We ran RPBE-D3//r2SCAN+rVV10 on NH2 on 1 ML Cl-capped Si(111) (one Cl atop each top Si) (coverage 0.87 per nm², reacted: its N on 2 Si, inserted into a surface bond, and in the surface 1 Si-Si bond opened) (remark: not checked against measurements; electrons probably enter the slab's conduction band, so it's sensitive to the cell and method; other products may be lower) and found that its reactive adsorption energy from the gas (negative if exothermic) is -1.09 eV.

When Hf(NEtMe)4 adsorbed on α-cristobalite SiO2(101) with 4.9 single silanols per nm² (coverage 0.61 per nm², reacted: HfC12H34N4 (with H2 from the surface, on O)) is calculated with r2SCAN+rVV10 (remark: this method missed its lab check; other products may be lower), the reactive adsorption energy from the gas (negative if exothermic) is -2.93 eV.

We ran HSE06-D3//r2SCAN+rVV10 on Ti(NMe2)4 adsorbed on Si0.5Ge0.5(100)-(2×1), with one Cl on each dimer atom (coverage 0.82 per nm², reacted: split into TiC6H18N3Cl (with Cl from the surface, unbound) and C2H6N (on Si), 1 Ti-N bond opened) (remark: not checked against measurements; one random arrangement of the alloy; other products may be lower) and found that its reactive adsorption energy from the gas (negative if exothermic) is -1.61 eV.

We ran RPBE-D3//r2SCAN+rVV10 on HCl adsorbed on amorphous HfO2 with 6.7 OH per nm² (coverage 0.84 per nm², reacted: split into Cl (on Hf) and H (on O), 1 Cl-H bond opened) (remark: not checked against measurements; one small patch, and a learned potential made the glass; other products may be lower) and found that its reactive adsorption energy from the gas (negative if exothermic) is -1.34 eV.